α-Al2O3, carbon replacing aluminum complexed with interstitial oxygen, charge +2, spin 1/2, about C1 symmetry, nucleus: Al with 6 O at 1.82 to 2.00 Å, 1.92 Å from the atom with the most spin by r2SCAN on HSE06 geometries (remark: the isotropic part lacks core polarization) -> isotropic ²⁷Al hyperfine coupling a -16.8 MHz, axial ²⁷Al hyperfine coupling b (A∥ = a + 2b) 0.80 MHz
AlN, aluminum vacancy defect complexed with hydrogen at an interstitial site, charge +1, spin 3/2, about Cs symmetry, nucleus: Al with 4 N at 1.87 to 1.88 Å, 1.88 Å from the atom with the most spin, mean of 2 alike, the higher in isotropic coupling's size of 2 such by HSE06 (remark: a state with opposed spins is lower; the ground state is unsure; the isotropic part lacks core polarization) -> isotropic ²⁷Al hyperfine coupling a -9.50 MHz, axial ²⁷Al hyperfine coupling b (A∥ = a + 2b) 0.37 MHz